DFT results

Q: What does DFT-PBE give for P substituting for B in orthorhombic OsB2 (space group Pmmn) (1 in 16)?
A: The unit-cell parameter a is 2.958 Å, the b-axis lattice constant is 4.765 Å, the c is 4.104 Å, the average bond length at the dopant site (3 nearest neighbors) is 2.124 Å and the relative change in mean atomic volume is 3.965 %.

Q: What does rVV10 give for the neutral point defect Ge_{Bi} (site 2 of 2) in GeBi2Te4 (space group R3m) (28 atoms per supercell, pure elements as reference)?
A: The energy of formation is 0.4 eV.

Q: What does DFT-PBE give for the (010) surface of FeCoB2 (space group Amm2) (4.3 Å film)?
A: The mean nearest-neighbour distance is 1.933 Å, the slab thickness between the outermost nuclei is 2.831 Å and the shortest interatomic contact is 1.769 Å.

Q: What does DFT-PBEsol give for ordered Ta0.5Nb0.5N (space group P-6m2) (remark: without LO-TO splitting)?
A: The highest phonon wavenumber at q = 0 (without LO–TO splitting) is 619 cm^-1.

Task: estimate the DFT-PBEsol result for Sb substituting for Si (site 2 of 2) in SnSiGe2 (space group R3m) (1 in 8).
Answer: unit-cell parameter a 4.159 Å, c 40.55 Å, average bond length at the dopant site (4 nearest neighbors) 2.686 Å and relative change in mean atomic volume 2.049 %

Q: What does DFT-PBEsol give for CeHfO4 (space group C2/c)?
A: The theoretical largest E_g near the Fermi energy is 1.937 eV and the theoretical HOMO-LUMO gap is 1.937 eV.

Task: estimate the BLYP result for a rock-salt lanthanum monoselenide(001) slab (space group Fm-3m) (9.2 Å thin film) (remark: doubtful: it includes the strain energy of another functional's geometry).
Answer: specific surface energy 0.4 J/m2

Task: estimate the DFT (LDA) result for an Al3Co(111) slab (space group Pm-3m) (10.8 Å thin film).
Answer: mean density of states in a window of roughly ±0.2 eV centred on E_F 0.468 states/eV per atom

Q: What does revPBE give for a sheet of PtSSe (space group P-3m1) (2 layers)?
A: The IP is 4.6 eV.

Task: estimate the DFT-PBE result for a Ti3MoN2(010) slab (space group Imm2) (6.3 Å thin film).
Answer: workfunction 3.5 eV

Task: estimate the DFT-PBE result for ordered YSc0.5In0.5N2 (space group I-4m2).
Answer: theoretical smallest direct gap 0.845 eV

Q: What does DFT-r2SCAN give for ScSn3 (space group P6_3/mmc)?
A: The mean density of states in a window of roughly ±0.4 eV centred on E_F is 0.545 states/eV per atom.